Calculated properties

the potassium lithium hafnium sulfide K₂Li₂HfS₄ (C2/m, no. 12) (+3.38% shear strain between [010] and [001]) was studied in DFT (r2SCAN), where its E(ε) − E(0) equals 1.215 meV/atom and its τ_shear equals 0.536 GPa.
Within WC, the strontium gold oxide SrAuO₂ (C2/m, no. 12) (-1.5% uniaxial strain along [010], other dimensions held) is found to have an E(ε) − E(0) of 1.980 meV/atom and a σ_uniaxial (tensile > 0) of -2.840 GPa.
Within SevenNet-0 (machine-learned potential), Y₄CdAuZn₂ intermetallic (Pmm2, no. 25) (+2.25% biaxial strain in the (100) plane, other dimensions held) is found to have an E(ε) − E(0) of 10.21 meV/atom and an average of the two in-plane principal stresses (tension taken as positive) of 2.877 GPa.
Within EAM (force field), Co₄CuAl₅ intermetallic (R-3m, no. 166) (+3% biaxial strain in the (0001) plane) is found to have an E(ε) − E(0) of 14.15 meV/atom and an average of the two in-plane principal stresses (tension taken as positive) of 4.939 GPa.
orthorhombic NiGe (-1% biaxial strain in the (001) plane) was studied in PET-OMAD-S (machine-learned potential), where its E(ε) − E(0) equals 1.620 meV/atom and its average of the two in-plane principal stresses (tension taken as positive) equals -2.006 GPa.
Co4AgRu5 (P4/mmm) (+2% uniaxial strain along [100], other dimensions held) was studied in SevenNet-0 (machine-learned potential), where its E(ε) − E(0) equals 4.165 meV/atom and its σ_uniaxial (tensile > 0) equals 5.091 GPa.
CaLiGa₃ intermetallic (I-4m2, no. 119) (-3% uniaxial strain along [100]) was studied in PET-OMAD-S (machine-learned potential), where its E(ε) − E(0) equals 3.305 meV/atom and its σ_uniaxial (tensile > 0) equals -1.705 GPa.
PtS (P42/mmc) (+0.75% biaxial strain in the (001) plane) was studied in DFT (r2SCAN), where its E(ε) − E(0) equals 1.078 meV/atom and its average of the two in-plane principal stresses (tension taken as positive) equals 1.279 GPa.
ZrRuSi (P-62m) (+1.5% uniaxial strain along [11-20]) was studied in MACE-MPA-0 (machine-learned potential), where its E(ε) − E(0) equals 2.334 meV/atom and its σ_uniaxial (tensile > 0) equals 3.098 GPa.
RbY2TlSe4 (P-6m2) (+2% biaxial strain in the (11-20) plane, other dimensions held) was studied in MACE-MPA-0 (machine-learned potential), where its E(ε) − E(0) equals 6.211 meV/atom and its average of the two in-plane principal stresses (tension taken as positive) equals 1.557 GPa.
Within PET-OMat-S (machine-learned potential), CaLaIrZn (Amm2) (-2.25% uniaxial strain along [001]) is found to have an E(ε) − E(0) of 2.176 meV/atom and a σ_uniaxial (tensile > 0) of -1.290 GPa.
Within CHGNet 0.3.0 (machine-learned potential), Nb₃Mo₁₃ intermetallic (Amm2, no. 38) (-2.4% biaxial strain in the (001) plane, other dimensions held) is found to have an E(ε) − E(0) of 33.78 meV/atom and an average of the two in-plane principal stresses (tension taken as positive) of -14.96 GPa.
ordered Cd₀.₆Zn₀.₄Se₀.₆Te₀.₄ (Cm, no. 8) (-1.5% uniaxial strain along [100]) was studied in DFT (r2SCAN), where its E(ε) − E(0) equals 1.315 meV/atom and its σ_uniaxial (tensile > 0) equals -0.895 GPa.
GaAl₅As₄Sb₂ (P3m1, no. 156) (+5.4% shear strain between [0001] and [1-100]) was studied in revTPSS, where its E(ε) − E(0) equals 6.143 meV/atom and its τ_shear equals 1.450 GPa.
Within r2SCAN+D3(BJ), wurtzite InN (P63mc) (+1.5% shear strain between [11-20] and [1-100]) is found to have an E(ε) − E(0) of 0.609 meV/atom and a τ_shear of 0.840 GPa.
Within MACE-MPA-0 (machine-learned potential), the gold vanadium fluoride AuVF₆ (R-3, no. 148) (+1% uniaxial strain along [0001]) is found to have an E(ε) − E(0) of 0.033 meV/atom and a σ_uniaxial (tensile > 0) of 0.058 GPa.
Cs4K2SbP (P-6m2) (+2% uniaxial strain along [0001], other dimensions held) was studied in DFT (PBEsol), where its E(ε) − E(0) equals 1.111 meV/atom and its σ_uniaxial (tensile > 0) equals 0.403 GPa.
K2HgSiTe4 (I-42m) (+1.5% uniaxial strain along [001]) was studied in DFT (r2SCAN), where its E(ε) − E(0) equals 1.169 meV/atom and its σ_uniaxial (tensile > 0) equals 0.766 GPa.
KNaSr2Cl6 (R3) (-2.4% biaxial strain in the (10-10) plane) was studied in PET-OMAD-S (machine-learned potential), where its E(ε) − E(0) equals 2.777 meV/atom and its average of the two in-plane principal stresses (tension taken as positive) equals -0.611 GPa.
Nb₇Ru intermetallic (Im-3m, no. 229) (+4.5% uniaxial strain along [001]) was studied in GFN1-xTB (tight binding), where its E(ε) − E(0) equals 12.33 meV/atom and its σ_uniaxial (tensile > 0) equals 4.592 GPa.
the hafnium molybdenum tin sulfide HfMoSn₂S₈ (C2/m, no. 12) (+0.8% biaxial strain in the (001) plane) was studied in PET-OMAD-S (machine-learned potential), where its E(ε) − E(0) equals 0.732 meV/atom and its average of the two in-plane principal stresses (tension taken as positive) equals 0.665 GPa.
the lanthanum bismuth sulfide LaBiS (P4/nmm, no. 129) (-0.8% biaxial strain in the (001) plane) was studied in DFT (r2SCAN), where its E(ε) − E(0) equals 2.203 meV/atom and its average of the two in-plane principal stresses (tension taken as positive) equals -1.499 GPa.
HfTiCoIn intermetallic (P4mm, no. 99) (+1% uniaxial strain along [110]) was studied in SevenNet-l3i5 (machine-learned potential), where its E(ε) − E(0) equals 0.426 meV/atom and its σ_uniaxial (tensile > 0) equals 0.771 GPa.
Ga3AlP2As2 (Fmm2) (+1.5% biaxial strain in the (100) plane, other dimensions held) was studied in PBEsol+D3, where its E(ε) − E(0) equals 5.759 meV/atom and its average of the two in-plane principal stresses (tension taken as positive) equals 2.789 GPa.
the magnesium niobium oxide Mg₃Nb₆O₁₁ (P-3m1, no. 164) (-0.75% biaxial strain in the (0001) plane) was studied in DFT (r2SCAN), where its E(ε) − E(0) equals 1.784 meV/atom and its average of the two in-plane principal stresses (tension taken as positive) equals -2.952 GPa.
the calcium titanium nitride Ca₄TiN₄ (P-1, no. 2) (-3% uniaxial strain along [001]) was studied in MACE-MPA-0 (machine-learned potential), where its E(ε) − E(0) equals 2.670 meV/atom and its σ_uniaxial (tensile > 0) equals -1.697 GPa.
Within DFT (PBEsol), Nb3MoRu2 (P4/mmm) (-2% biaxial strain in the (001) plane) (remark: doubtful) is found to have an E(ε) − E(0) of 15.97 meV/atom.
Within DFT-LDA, Pb₃SSe₂ (P-3m1, no. 164) (+0.75% biaxial strain in the (0001) plane) is found to have an E(ε) − E(0) of 0.796 meV/atom and an average of the two in-plane principal stresses (tension taken as positive) of 0.645 GPa.
HfPd₄Al₃ intermetallic (R-3m, no. 166) (-1% biaxial strain in the (0001) plane) was studied in PET-OMAD-S (machine-learned potential), where its E(ε) − E(0) equals 1.729 meV/atom and its average of the two in-plane principal stresses (tension taken as positive) equals -1.830 GPa.
MgZnPt6 (Fm-3m) (-2.4% biaxial strain in the (111) plane) was studied in PET-OMAD-S (machine-learned potential), where its E(ε) − E(0) equals 20.46 meV/atom and its average of the two in-plane principal stresses (tension taken as positive) equals -9.861 GPa.
Within PET-OMAD-S (machine-learned potential), the silver tin indium telluride AgSn₂InTe₄ (P2/m, no. 10) (+3% biaxial strain in the (100) plane) is found to have an E(ε) − E(0) of 8.799 meV/atom and an average of the two in-plane principal stresses (tension taken as positive) of 1.610 GPa.
Sr2RhCoSi2 (P-4m2) (+3.6% biaxial strain in the (001) plane) was studied in DFT (PBEsol) (remark: doubtful), where its E(ε) − E(0) equals 22.94 meV/atom.